Computed values

Crystal, Space group, Theory, Computed band-gap energy [eV]
Mn3(BO3)2, Pnnm, r2SCAN+U, 3.20
V2KOF5, Imma, DFT-HSE06, 0.00